- Ba2HfVS6 (Fm-3m): r2SCAN meta-GGA formation energy -1.8 eV/atom
- FeCo6Rh (Amm2): r2SCAN meta-GGA formation energy 0.0 eV/atom